Simulation summary

PBEsol gives monoclinic Rb2KF3 in #15 an average nearest-neighbor distance around K (CN = 6) of 2.709 angstrom and an average nearest-neighbor distance around Rb (CN = 6) of 2.783 angstrom.